First-principles data

| formula | space group | case | theory | volume per atom [Å^3/atom] |
|---|---|---|---|---|
| SnGe3Se4 | Pm | +1.5% uniaxial strain along [010] | LDA | 22.4 |